r2SCAN run on Hf1 Ti1 V10 (C2/m, #12) finished: density of states N(E) averaged over approximately E_F ± 0.4 eV = 1.550 states/eV per atom, highest phonon frequency at q = 0 for the cell used in the calculation = 263.8 1/cm
LDA run on Ge1 Si1 Sn2 (Pm, #6), neutral Sn interstitial, 24-atom simulation cell finished: density of states N(E) averaged over approximately E_F ± 0.4 eV = 0.194 states/eV per atom
r2SCAN+SOC run on SrHf2N3 (C2/m), F substituting for N (4-fold site), 1 in 15 finished: density of states N(E) averaged over approximately E_F ± 0.4 eV = 0.249 states/eV per atom
PBEsol run on rock-salt SnAs (Fm3̄m, #225), neutral Sn vacancy, 32-atom simulation cell finished: density of states N(E) averaged over approximately E_F ± 0.4 eV = 0.410 states/eV per atom
r2SCAN run on Ag5 Mg1 Y4 (P4/mmm, #123) finished: density of states N(E) averaged over approximately E_F ± 0.4 eV = 0.651 states/eV per atom
r2SCAN run on Ba3 Hg10 In1 (C2/m, #12), neutral In-on-Hg antisite (11-fold site), 28-atom simulation cell finished: density of states N(E) averaged over approximately E_F ± 0.4 eV = 0.467 states/eV per atom
optB88-vdW run on As1 Nb3 Te3 (P6₃/m, #176), substitutional Ge on the As site, 1-in-6 replacement finished: density of states N(E) averaged over approximately E_F ± 0.4 eV = 0.449 states/eV per atom
PBEsol run on Ca4Ga2Al (R-3m), neutral Ga interstitial, 28-atom cell finished: density of states N(E) averaged over approximately E_F ± 0.4 eV = 0.600 states/eV per atom
r2SCAN+SOC run on La6Ir2CoAu (R3), Pd substituting for Au, 1 in 4 finished: density of states N(E) averaged over approximately E_F ± 0.4 eV = 0.757 states/eV per atom
PBEsol run on Mg1 Ni1 Y2 (P4/mmm, #123) finished: density of states N(E) averaged over approximately E_F ± 0.4 eV = 0.787 states/eV per atom, Voigt–Reuss–Hill shear modulus = 26.84 GPa, aggregate Young's modulus Y (VRH) = 69.50 GPa, elastic stiffness coefficient c11 = 110.1 GPa, elastic stiffness coefficient c12 = 37.29 GPa, elastic stiffness coefficient c13 = 44.31 GPa
PBEsol run on Ag12CuIn3 (P4/mmm), neutral Ag vacancy (site 1 of 5), 32-atom cell finished: density of states N(E) averaged over approximately E_F ± 0.4 eV = 0.306 states/eV per atom
MS-PBEl run on Ag6 In1 Sb1 (I4/mmm, #139) finished: density of states N(E) averaged over approximately E_F ± 0.4 eV = 0.262 states/eV per atom
PBEsol+D3(BJ) run on NiAs-type AlP (P63/mmc), Hg substituting for Al, 1 in 18 finished: density of states N(E) averaged over approximately E_F ± 0.4 eV = 0.239 states/eV per atom
LDA run on Ag5 Al7 Cu2 (P6̄m2, #187), substitutional Si on the Al site (site 1 of 4), 3.57% Si doping finished: density of states N(E) averaged over approximately E_F ± 0.4 eV = 0.275 states/eV per atom
SCAN+rVV10 run on Li2RhGa (F-43m) finished: density of states N(E) averaged over approximately E_F ± 0.4 eV = 0.281 states/eV per atom
PBEsol run on Ir2 Si2 Ta1 Zr1 (P2₁/m, #11), substitutional Mo on the Ta site, 1-in-4 replacement finished: density of states N(E) averaged over approximately E_F ± 0.4 eV = 0.474 states/eV per atom
HSE06 run on Ca3 Hf1 Pd4 (P4/mmm, #123), neutral Pd vacancy (8-fold site), 32-atom simulation cell (remark: doubtful) finished: density of states N(E) averaged over approximately E_F ± 0.4 eV = 0.418 states/eV per atom
r2SCAN run on Cu1 Ga2 Sc2 (P4/mbm, #127), neutral Sc-on-Ga antisite, 30-atom simulation cell finished: density of states N(E) averaged over approximately E_F ± 0.4 eV = 0.573 states/eV per atom
PBEsol run on Ga3 Ir1 Y2 (P6₃/mmc, #194), substitutional Si on the Ga site, 1-in-18 replacement finished: density of states N(E) averaged over approximately E_F ± 0.4 eV = 0.615 states/eV per atom
HSE06 run on Ag4 Ba1 Mg6 (P6̄m2, #187), substitutional Al on the Mg site (11-fold site), 1-in-18 replacement finished: density of states N(E) averaged over approximately E_F ± 0.4 eV = 0.465 states/eV per atom
r2SCAN+D3(BJ)-ATM run on Ca5 Mg1 (P4/mmm, #123) finished: density of states N(E) averaged over approximately E_F ± 0.4 eV = 0.994 states/eV per atom
HSE06 run on Rh1 Ru3 (P6̄m2, #187) finished: density of states N(E) averaged over approximately E_F ± 0.4 eV = 0.691 states/eV per atom
r2SCAN+D3(BJ)-ATM run on Ti3 Zn8 Zr1 (P3m1, #156), neutral Ti vacancy (next to 3 Ti, 12 Zn and 1 Zr), 36-atom simulation cell finished: density of states N(E) averaged over approximately E_F ± 0.4 eV = 0.475 states/eV per atom, spin polarisation of the electronic states near the Fermi level = -3.60 %, total spin moment m_s of the cell = 13.73 Bohr magnetons, maximum site-projected spin moment = 1.358 Bohr magnetons
HSE06 run on Cu2 Ga1 In1 (P4/mmm, #123) finished: density of states N(E) averaged over approximately E_F ± 0.4 eV = 0.268 states/eV per atom